DFT results

- aluminum indium oxide (AlInO₃) [R3c]: DFT-LDA theoretical density 6.332 g/cm3, mean nearest-neighbour distance 1.920 Å, unit cell dimension a 5.110 Å, c 13.21 Å, average nearest-neighbor distance around In (CN = 6) 2.178 Å, average nearest-neighbor distance around Al (CN = 6) 1.922 Å
- Ga₂InP₂As(010) [Cm], d_slab = 6.0 Å: HSE06@PBE computed band gap Eg 1.13 eV
- Zr-Ag compound Zr₂Ag [I4/mmm], (001)-oriented surface, d_slab = 11.9 Å: DFT (PBEsol) vacuum work function 3.84 eV
- GaAlIn3Sb5 [Cm]: PET-OMAD-S (machine-learned potential) average volume per atom 32.1 Å^3/atom
- PtSiCSn [R3m], As substitutional on Sn (3-fold site), 12.5% As substitution: DFT-LDA D(E) averaged from about 0.4 eV below to about 0.4 eV above EF 0.251 states/eV per atom
- scheelite-type WPbO₄(001), d_slab = 6.0 Å: DFT (PBEsol) surface energy per unit area 0.32 J m⁻²
- La-Ni-Ga-Al compound La₂Ni₂Ga₃Al [Cmmm], (100)-oriented surface, d_slab = 4.2 Å: DFT (PBE) surface energy per unit area 1.18 J m⁻²
- luzonite-type InGa3P4 [P-43m]: PET-MAD-S 1.6+D3(BJ) (machine-learned potential) Hill shear modulus 44.57 GPa, aggregate Young's modulus Y (VRH) 112.3 GPa, enthalpy of mixing ΔH_mix from the F-43m end members InP and GaP 23.05 meV atom⁻¹, Poisson's ratio (Voigt–Reuss–Hill average) 0.259, theoretical Vickers hardness (Hv, empirical model) 6.731 GPa, speed of sound (longitudinal, polycrystalline) 5.597 km s⁻¹
- tungsten titanium oxide (WTiO₄) [P-42₁m]: DFT-LDA D(E) averaged from about 0.4 eV below to about 0.4 eV above EF 0.508 states/eV per atom
- indium antimonide (InSb), (110) slab, ca. 9 Å thick: DFT (PBEsol) E_vac − E_CBM 3.85 eV
- MgSiAs2, (11-20) film, about 10 Å thick (on the ordered crystal's own axes), with Bi for the outermost As: HSE06 hybrid DFT IP 4.77 eV
- scandium indium nitride (Sc₄InN₅) [R-3m], neutral N vacancy (site 1 of 3), supercell size: 30 atoms, reference: pure elements: WC (remark: doubtful: it includes the strain energy of another functional's geometry) ΔEf 2.35 eV